[a mean-field microkinetic model on optB88-vdW//rev-vdW-DF2 (worse than guessing on published processes)] thermal atomic layer deposition of Ni2Al3 on the aluminum-terminated (10-11) surface of Ni2Al3 from Ni(1,4-diisopropyl-1,4-diazabutadiene)2 followed by Al(CH3)3, doses: 10 Pa for 2 s then 100 Pa for 10 s, with 5 s purges, iPr-dad: 1,4-diisopropyl-1,4-diazabutadiene (remark: this model missed its lab check; the precursor already loosens a ligand as it lands; the model has no sink for the precursor's carbon, so any that stays limits growth; saturation is unsure, as dense layers rebuild the surface; the cycles deposit an excess of the co-reactant's metal, with solid C favoured; the co-reactant alone keeps depositing its own metal): net Al growth per cycle (400 °C) = 2.8 atoms/nm², net Ni growth per cycle (400 °C) = 0.00 atoms/nm²
[a mean-field microkinetic model on optB88-vdW//rev-vdW-DF2 (worse than guessing on published processes)] thermal ALD of NiAl on Al/Ni-terminated NiAl(110) from Ni(dmap)2, then Al(CH3CH(CH2)CH3)3, doses: 10 Pa for 2 s then 100 Pa for 10 s, with 5 s purges, dmap: 1-dimethylamino-2-propoxide (remark: this model missed its lab check; growth from the precursor alone may be false; the model has no sink for the precursor's carbon, so any that stays limits growth; self-limited growth, off the film's composition, with solid C favoured; not yet steady): net Al growth per cycle (100 °C) = 0.00 atoms/nm², net Ni growth per cycle (100 °C) = 0.82 atoms/nm²
[a mean-field microkinetic model on optB88-vdW//rev-vdW-DF2 (worse than guessing on published processes)] thermal ALD of ZrAl3 on Al-terminated D023-ZrAl3(110) from Zr(N(CH3)2)3Cp, then Al(CH3)3, doses: 10 Pa for 2 s then 100 Pa for 10 s, with 5 s purges (remark: this model missed its lab check; the model has no sink for the precursor's carbon, so any that stays limits growth; no growth of ZrAl3, with solid C favoured; that may be false, as this functional puts deposition too far uphill): net Al growth per cycle (200 °C) = 0.00 atoms/nm², net Zr growth per cycle (200 °C) = 0.00 atoms/nm²
[a mean-field microkinetic model on RPBE//rev-vdW-DF2 (worse than guessing on published processes)] thermal ALD of CuAl2 on Al/Cu-terminated θ-CuAl2(101) from Cu(P(CH3)3)Cp, then Al(CH3)3, then H2, doses: 10 Pa for 2 s then 100 Pa for 10 s then 100 Pa for 10 s, with 5 s purges (remark: this model missed its lab check; the precursor already loosens a ligand as it lands; the model has no sink for the precursor's carbon, so any that stays limits growth; saturation is unsure, as dense layers rebuild the surface; self-limited growth, off the film's composition, with solid C favoured): net Al growth per cycle (200 °C) = 0.00 atoms/nm², net Cu growth per cycle (200 °C) = 0.45 atoms/nm²
[a mean-field microkinetic model on r2SCAN+rVV10//rev-vdW-DF2 (worse than guessing on published processes)] thermal ALD of RuAl on Al/Ru-terminated RuAl(110) from Ru(EtCp)2, then Al(C2H5)3, doses: 10 Pa for 2 s then 100 Pa for 10 s, with 5 s purges (remark: this model missed its lab check; the model has no sink for the precursor's carbon, so any that stays limits growth; the slab's lower magnetic state isn't used; no growth of RuAl, with solid C favoured; that may be false, as this functional puts deposition too far uphill): net Al growth per cycle (100 °C) = 0.00 atoms/nm², net Ru growth per cycle (100 °C) = 0.00 atoms/nm², net Al growth per cycle (200 °C) = 0.00 atoms/nm², net Ru growth per cycle (200 °C) = 0.00 atoms/nm², net Al growth per cycle (300 °C) = 0.00 atoms/nm², net Ru growth per cycle (300 °C) = 0.00 atoms/nm²
[a mean-field microkinetic model on rev-vdW-DF2 (worse than guessing on published processes)] thermal ALD of Al3Ta on Al-terminated Al3Ta(110) from TaF5, then Al(N(CH3)2)3, then H2, doses: 10 Pa for 2 s then 100 Pa for 10 s then 100 Pa for 10 s, with 5 s purges (remark: this model missed its lab check; saturation is unsure, as dense layers rebuild the surface; self-limited growth, off the film's composition, with solid TaC favoured): net Al growth per cycle (200 °C) = 0.0084 atoms/nm²
[a mean-field microkinetic model on optB88-vdW//rev-vdW-DF2 (worse than guessing on published processes)] thermal ALD of CuAl on Al/Cu-terminated η2-CuAl(001) (axes b < c < a) from Cu(P(CH3)3)Cp, then Al(CH3CH(CH2)CH3)3, doses: 10 Pa for 2 s then 100 Pa for 10 s, with 5 s purges (remark: this model missed its lab check; the precursor already loosens a ligand as it lands; the model has no sink for the precursor's carbon, so any that stays limits growth; the cycles deposit an excess of the co-reactant's metal, off the film's composition, with solid C favoured; the amount may depend on the film's assumed reach; the co-reactant alone keeps depositing its own metal): net Al growth per cycle (200 °C) = 1200 atoms/nm², net Cu growth per cycle (200 °C) = 26 atoms/nm²
[a mean-field microkinetic model on rev-vdW-DF2 (worse than guessing on published processes)] thermal ALD of Al3Sc on Al/Sc-terminated Al3Sc(111) from Sc(MeCp)3, then Al(CH3)3, doses: 10 Pa for 2 s then 100 Pa for 10 s, with 5 s purges (remark: this model missed its lab check; growth from the precursor alone may be false; the precursor already loosens a ligand as it lands; the model has no sink for the precursor's carbon, so any that stays limits growth; the cycles deposit an excess of the co-reactant's metal, with solid C favoured; the co-reactant alone keeps depositing its own metal; not yet steady): net Al growth per cycle (400 °C) = 1.9 atoms/nm²
[a mean-field microkinetic model on optB88-vdW//rev-vdW-DF2 (worse than guessing on published processes)] thermal AB-cycle ALD of CoAl (A = Co2(CO)8, B = Al(CH3)3) on Al/Co-terminated CoAl(110), doses: 10 Pa for 2 s then 100 Pa for 10 s, with 5 s purges (remark: this model missed its lab check; growth from the precursor alone may be false; the model has no sink for the precursor's carbon, so any that stays limits growth; no growth of CoAl, with solid C favoured; that may be false, as this functional puts deposition too far uphill): net Al growth per cycle (400 °C) = 0.00 atoms/nm², net Co growth per cycle (400 °C) = 0.00 atoms/nm²
[a mean-field microkinetic model on RPBE//rev-vdW-DF2 (worse than guessing on published processes)] thermal ALD of TiAl on Al-terminated γ-TiAl(110) from TiF4, then Al(CH3)3, then H2, doses: 10 Pa for 2 s then 100 Pa for 10 s then 100 Pa for 10 s, with 5 s purges (remark: this model missed its lab check; saturation is unsure, as dense layers rebuild the surface; no growth of TiAl, with solid TiC favoured; that may be false, as this functional puts deposition too far uphill; the co-reactant alone keeps depositing its own metal; not yet steady): net Al growth per cycle (300 °C) = 0.15 atoms/nm², net Ti growth per cycle (300 °C) = 0.033 atoms/nm²